Calculated properties

Calculations on the vacancy-nitrogen pair (V_O–N_O) in low quartz (silica) (in the lowest form on its migration path) with r2SCAN meta-GGA (remark: a rival form or path lies close; not checked against measurements) yield a lowest principal value of the elastic dipole (positive if it expands the crystal) (charge -1, Fermi level at the valence band top) of -5.5 eV, a middle principal value of the elastic dipole (positive if it expands the crystal) (charge -1, Fermi level at the valence band top) of 0.5 eV and a highest principal value of the elastic dipole (positive if it expands the crystal) (charge -1, Fermi level at the valence band top) of 3.4 eV. With ωB97M-V/C-PCM//B3LYP-D4, we obtain for the Si–N scission of a water-solvated silicon nitride cluster (Si(NHSiH3)(NH2)2-NHSiH3) by HF in combination with the H3O⁺ cation (3 further explicit waters, etchant at 1 mol/L, its parts already together, an alternative to the lowest path found, associative path) (remark: this method missed its lab check; ωB97M-V's Si-N barriers are far below those from measured etch rates) a Gibbs energy barrier at 25 °C (largest rise from the reactants or any minimum reached first) of 56.9 kJ/mol. With DFT-LDA, we obtain for P42/nmc tetragonal HfO2, Ca on 3.12% of cation sites, compensating O vacancies on 1.56% of O sites (clamped to the polar phase's (111) plane at +3% biaxial strain, in its own lowest orientation, one quasi-random Hf31CaO63 cell) (remark: the same calculation in r2SCAN+rVV10 missed its lab check; the tetragonal cell is distorted, and is tetragonal only on average) an energy relative to the polar Pca21 film of 4.6 meV per formula unit. With LAK with a full core hole on r2SCAN geometries, we obtain for an O atom (neighbours Zn at 1.99 Å (which has 4 O), In at 2.05 Å (4 O), In at 2.12 Å (5 O), Zn at 2.12 Å (4 O); 3.0 Å from the defect) at an O vacancy (charge 0; the missing O was bonded to 1 In, 1 Ga and 1 Zn; nearest metals Ga at 1.6 Å, Zn at 1.6 Å, In at 2.0 Å, In at 3.5 Å and Ga at 3.6 Å) in amorphous In-Ga-Zn-O (In:Ga:Zn = 2:1:2) (remark: such values missed their lab check; a learned potential made the glass) a shift of the onset of the O K-edge absorption (relative to the same atom without the defect) of -0.36 eV and a shift of the centroid of the O K-edge absorption (relative to the same atom without the defect) of 0.04 eV. With r2SCAN meta-GGA, we obtain for a freestanding (110) thin film (t = 0.44 nm) of silver (Fm-3m, #225) (3 atomic layers) a relaxed interlayer spacing (layers 1 and 2 from the top) of 1.387 Å and a relaxed interlayer spacing (layers 2 and 3 from the top) of 1.387 Å. Calculations on the reaction [C6H6N]* + HfCl4 → Cl* + [C6H6N]HfCl3 at a full inhibitor layer of aniline (bound by aniline + OH* → C6H6N* + H2O; 3.9 per nm²), less one molecule per cell, on a-Ta2O5 with an OH site density of 4.7 sites/nm² (1.27 nm² cell) with optB88-vdW//r2SCAN+rVV10 (remark: not checked against measurements; one patch of a glass that a learned potential made; the slab has a lower form) yield a reaction energy (from the separated reactants to the separated products) of 0.83 eV. Calculations on the reaction O-H* + HfCp2Me2 → O-Hf(C5H5)2Me* + CH4 (HfCp2Me2 = bis(cyclopentadienyl)dimethylhafnium) at a full inhibitor layer of trimethoxy(propyl)silane (bound by Si(nPr)(OMe)3 + H* → SiC5H13O2* + CH4O; 2.5 per nm²), less one molecule per cell, on a-HfO2 with an OH site density of 6.7 sites/nm² (1.19 nm² cell, gas at 10 Pa) with transition-state theory on r2SCAN+rVV10 (remark: not checked against measurements; one patch of a glass that a learned potential made; with estimated vibrations) yield a log10 of the net rate per site in s⁻¹, ignoring competing reactions (150 °C) of -7.4, a log10 of the net rate per site in s⁻¹, ignoring competing reactions (250 °C) of -6.5 and a log10 of the net rate per site in s⁻¹, ignoring competing reactions (350 °C) of -5.8. Calculations on the breaking of the Nb-O bond in a cluster model of Nb2O5, NbO(OH)2-ONbO(OH)2, by HF with H3O⁺ participation in the aqueous phase (3 further explicit waters, etchant at 1 mol/L, its parts already together, a path on which the metal first binds the new group) with PBE0-D3(BJ)/SMD//B3LYP-D4 (remark: this method missed its lab check; the metal has fewer neighbors than in many solids, so may react far more easily than its film; the metal may hold too few waters; ωB97M-V's barriers on metals are below measured ones; forms with a further bridge, which can be much lower, were left out) yield a Gibbs energy barrier at 25 °C (largest rise from the reactants or any minimum reached first) of 28.6 kJ/mol and a log10 of the Eyring rate per bond in s⁻¹ (25 °C, 1 mol/L of preassociated etchant) of 7.8. With PBEsol ΔSCF on r2SCAN geometries, we obtain for a vacancy on the sulfur sublattice (V_S) in 2H-molybdenum disulfide (P6_3/mmc, #194) (2H polytype, at the measured lattice, charge 0, atom: S with 3 Mo at 2.36 Å, 3.2 Å from the defect) (remark: such values missed their lab check, which had only other elements) a core-level S 2p binding-energy shift (relative to the perfect crystal) of -0.06 eV. With B3LYP-D4/C-PCM with no outer waters, we obtain for [Ta(NO3)(OH)4(H2O)](aq) (distorted octahedral, singlet, ligand bound by 1 O; ligand, in any protonation state: nitrate) a O-H bond length of the most positive H of 0.972 Å, a zero-point energy of 241.3 kJ/mol and a coordination number of Ta of 6. With PBE0-D3(BJ)//ωB97X-D3(BJ), we obtain for the gas-phase dissociative ionization e⁻ + Et2S2 → CH3CH2SS⁺ + C2H5 + 2 e⁻ (parent molecule: diethyl disulfide) (remark: not checked against measurements) a thermochemical threshold energy at 0 K of 10.89 eV. Calculations on an O atom (neighbours Ga at 1.87 Å (which has 4 O), Zn at 1.90 Å (4 O), Zn at 1.95 Å (4 O), Zn at 2.21 Å (4 O)) in amorphous In-Ga-Zn oxide (In:Ga:Zn = 1:3:6) (defect-free, quenched sample 3) with HSE06 ΔSCF on r2SCAN geometries (remark: not checked against measurements; a learned potential made the glass) yield a core-level O 1s binding-energy shift (relative to its element's mean in the defect-free film) of 0.17 eV. Calculations on gaseous SnCl2(NHMe2) (name: dichloro(dimethylamine)tin) with ωB97M-V//ωB97X-D3(BJ) (remark: not checked against measurements) yield a vertical ionization energy of 8.96 eV, an adiabatic ionization energy of 8.48 eV, an adiabatic electron affinity of 0.75 eV and an anion vertical detachment energy of 2.10 eV. Calculations on the gas-phase dissociative ionization e⁻ + CH2SiMe3 → CH3Si(CH2)CH3 + CH3⁺ + 2 e⁻ (parent molecule: trimethylsilylmethyl radical) with r2SCAN-D4//ωB97X-D3(BJ) (remark: not checked against measurements) yield a thermochemical threshold energy at 0 K of 12.44 eV. Calculations on an O atom (bonded to 1 In, 1 Ga and 1 Zn; 2.90 Å from the defect) at interstitial H (charge -1; as H on metal; nearest metals In at 1.8 Å, In at 2.0 Å, In at 3.3 Å, Zn at 3.4 Å and Ga at 3.4 Å) in underdense amorphous InGaZnO4 of density 5.53 g/cm³ with LAK on r2SCAN geometries (remark: such values missed their lab check; a learned potential made the glass; usually not the lowest form at this charge; the sign means little, as η is near 1) yield a quadrupole coupling C_Q of ¹⁷O of -2.53 MHz. With PBE0-D3(BJ)/SMD//B3LYP-D4, we obtain for the aqueous cleavage of the Si-Si bond of SiHF-Si on an edge of a ten-atom cage cut from silicon and capped with H, as on a (100) face (a cluster model of silicon) by F⁻ (3 further explicit waters, etchant at 1 mol/L, associative path) (remark: this method missed its lab check) a Gibbs energy of the reactant complex relative to the separated reactants (25 °C) of 34.8 kJ/mol, a Gibbs energy of the first intermediate relative to the separated reactants (adduct, 25 °C) of 15.9 kJ/mol, a Gibbs energy of the second intermediate relative to the separated reactants (with the bond broken and a new group on the center, 25 °C) of 46.6 kJ/mol, a Gibbs energy of the third transition state relative to the separated reactants (Si-O forms, 25 °C) of 61.1 kJ/mol, a Gibbs energy of the third intermediate relative to the separated reactants (with the bond broken and a new group on the center, 25 °C) of 54.6 kJ/mol and a Gibbs energy of the fourth transition state relative to the separated reactants (H transfer, 25 °C) of 58.3 kJ/mol. With r2SCAN+rVV10, we obtain for the reaction Et2S → C4H9S* + H* (by C-H scission, on the surface's metal atoms; Et2S = diethyl sulfide) on clean TiN (100) facet (1.16 nm² cell) (remark: not checked against measurements) a reaction energy (from the separated reactants to the adsorbed products) of -0.63 eV. With transition-state theory on r2SCAN on r2SCAN+rVV10 geometries, we obtain for one H2O molecule in a-SiOCN containing 11 at.% H (Si40O40N18C10H14 cell) (remark: not checked against measurements; the glass is a bond-switching model; may hold only below about 10^1 Pa; for the intact gas, which may also react with the glass; uncertain by an order of magnitude or more; a real film may be far more permeable; in some cells the top is approximate, as no saddle converged) a log10 of the permeability in mol/(m s Pa) (dilute gas, 25 °C, median over 5 cells) of -20.6. Calculations on Si(CH3)2(OH)–OSiH3 + H3PO4 (aqueous Si–O cleavage, low-k organosilicate cluster model) (3 further explicit waters, etchant at 1 mol/L, direct path with no adduct) with ωB97M-V/C-PCM//B3LYP-D4 (remark: this method missed its lab check) yield a Gibbs energy barrier at 25 °C (largest rise from the reactants or any minimum reached first) of 100.4 kJ/mol and a log10 of the Eyring rate per bond in s⁻¹ (25 °C, 1 mol/L of etchant) of -4.8. With r2SCAN+rVV10, we obtain for Si2H6 adsorbed on bare Si(100) slab with buckled Si–Si dimers in p(2×2) periodicity (1.18 nm² cell) a shortest distance from the molecule's H to the surface's Si of 1.79 Å and an elongation of the molecule's most stretched Si-H bond on adsorption of 5 %. Calculations on a parallel bilayer of ZrSe2 on GaSe with its upper layer shifted 5/6 of the cell's long diagonal from AbbA AbC stacking (sites lettered from the bottom, anions in capitals, strained to a common lattice, AbbA BcA is at 1/3) with r2SCAN+rVV10 (remark: not checked against measurements) yield an energy relative to AbbA BcA stacking of 49.95 meV per unit cell, an interlayer spacing between the facing atomic planes of 3.553 Å and an electrostatic potential step (vacuum above minus below) of -108.8 mV. With r2SCAN-D4//ωB97X-D3(BJ), we obtain for cleavage of the WOCl2–O bond in gas-phase WO2Cl2 (remark: not checked against measurements; a ground state's spin is unsure) a bond dissociation energy at 0 K of 7.33 eV. Calculations on an adatom of Al on free-standing monolayer 1T-SnSe2 with HSE06 hybrid DFT yield a most stable charge with Fermi level in mid gap of 1 e, a highest stable charge of 1 e and a lowest stable charge of 0.00 e. Calculations on a Ge DB backed by three O atoms near the Ge(001)/GeO2 interface (3.7 Å into the amorphous GeO2 from interface 2, total charge 0, reaction: Ge-H + H′2 → Ge-H′ + HH′) with r2SCAN meta-GGA (remark: one path at one site in one model; not checked against measurements) yield a forward barrier of 3.16 eV. With ωB97M-V/C-PCM//B3LYP-D4, we obtain for the aqueous oxidation of the Si-H bond of Si(OH)3-H by peracetic acid (3 further explicit waters, etchant at 1 mol/L, an alternative to the lowest path found, multistep oxidation) (remark: this method missed its lab check) a Gibbs energy barrier at 25 °C (largest rise from the reactants or any minimum reached first) of 111.5 kJ/mol. With r2SCAN meta-GGA, we obtain for the nitrogen-fluorine pair (N_O–F_O) in ordered Hf0.5Zr0.5O2 (Pc, #7) (polar orthorhombic phase, Hf and Zr in alternate (001) planes, charge +2, on the O site with 2 Hf at 2.04 to 2.13 Å and 1 Zr at 2.17 Å and the O site with 2 Zr at 2.04 to 2.16 Å and 1 Hf at 2.13 Å) a Bader charge of Zr (one atom 1.8 Å from the defect's centre) of 2.60 e, a Bader charge of O (one atom 1.8 Å from the defect's centre) of -0.92 e, a Bader charge of Zr (one atom 2.5 Å from the defect's centre) of 2.64 e, a Bader charge of O (one atom 2.5 Å from the defect's centre) of -1.34 e, a Bader charge of O (one atom 2.6 Å from the defect's centre) of -1.32 e and a Bader charge of O (one atom 2.7 Å from the defect's centre) of -1.34 e. Calculations on O at an interstitial site in amorphous Ga-Zn oxide (Ga:Zn = 1:5 at. ratio) (at a site where it rests at charge 0 as a peroxide ion, with O bonded to Ga at 1.93 Å, Zn at 2.03 Å, Zn at 2.18 Å, and O bonded to Zn at 2.07 Å, Ga at 2.25 Å, Fermi level at the conduction band minimum, against ½O2) with HSE06 hybrid DFT (remark: a learned potential made the glass; not checked against measurements, and a related check on crystals missed; a single hole may be bound too weakly; one site in one model) yield a formation energy (charge -1) of 0.02 eV. Calculations on the electron-attachment-induced cleavage of vapor-phase ZrCl2Br2 into neutral ZrCl2Br and the atomic bromine anion with r2SCAN-D4//ωB97X-D3(BJ) (remark: not checked against measurements) yield a thermochemical threshold energy at 0 K of 0.96 eV. With PBEsol ΔSCF on HSE06 geometries, we obtain for a Ga atom (bonded to 3 O at 1.80 to 1.83 Å and 1 F at 1.86 Å; bonded to the added F; 3.6 Å into the amorphous InGaZnO4 from the interface) at an O vacancy with added 2 F (charge 0; 2.9 Å into the amorphous InGaZnO4 from the interface) in a stack of simulation model 2 of a non-crystalline SiO2 layer over non-crystalline InGaZnO4 (remark: atoms' shifts narrowly missed their lab check; one small model of the interface; includes a wider rearrangement of the stack) a core-level Ga 2p binding-energy shift (relative to the mean line inside the amorphous InGaZnO4 without the defect) of 0.25 eV, an initial-state part of the Ga 2p shift (relative to the mean line inside the amorphous InGaZnO4 without the defect) of 0.11 eV and a final-state (screening) part of the Ga 2p shift (relative to the mean line inside the amorphous InGaZnO4 without the defect) of 0.14 eV. Calculations on the dissociation of adsorbed Mo(NH)F6 into adsorbed Mo(NH)F5 and F on Mo/N-terminated β-Mo2N(001) with RPBE//rev-vdW-DF2 yield an activation barrier from the adsorbed reactant of 0.06 eV. Calculations on an interstitial oxygen atom (O_i) in hafnium (P6_3/mmc, #194) (most stable site, O next to 6 Hf) with r2SCAN meta-GGA yield a vibrational energy ħω of O in the fixed host (lowest of three modes) of 51 meV, a vibrational energy ħω of O in the fixed host (middle of three modes) of 51 meV and a vibrational energy ħω of O in the fixed host (highest of three modes) of 51 meV. With rev-vdW-DF2, we obtain for the reaction Ir(EtCp)(chd)* + O* → Ir(cyclo[C(CHCH3)CHCHCHCH])(chd)* + OH* on Ir(211) (chd: 1,3-cyclohexadiene) (remark: this method missed its lab check) an activation barrier from the separately adsorbed reactants of 1.95 eV.